Calculated properties

Within optB88-vdW//r2SCAN+rVV10, the reaction Ru(EtCp)2 → Ru(EtCp)* + EtCp* (Ru(EtCp)2 = bis(ethylcyclopentadienyl)ruthenium) at a full inhibitor layer of aniline (bound by aniline → aniline*; 3.3 per nm²) on amorphous HfO2 with 6.7 F per nm² (1.19 nm² cell) (remark: not checked against measurements; from a constrained structure, not a true saddle; one patch of a glass that a learned potential made; the slab has a lower form) is found to have an energy of the transition state with respect to the separated reactants of 3.44 eV and an activation barrier from the adsorbed state of 4.52 eV.